r2SCAN0 gives CdZnHgMgS$_4$ (Cm) (remark: doubtful: it includes the strain energy of another functional's geometry) a mixing enthalpy with respect to Cm Hg$_2$ZnCdS$_4$ and Cm Mg$_2$ZnCdS$_4$ of -4.780 meV/atom.